Mn_Sc substitution at the CSL Σ3 (112)[11̄0] symmetric tilt boundary in Al₃Sc with the L1_2 structure, solute concentration at the boundary of 1 atom/1.64 nm² / r2SCAN (remark: not checked against measurements) / segregation energy from a substitutional site in bulk Al3Sc (negative if bound) (most stable site): -0.83 eV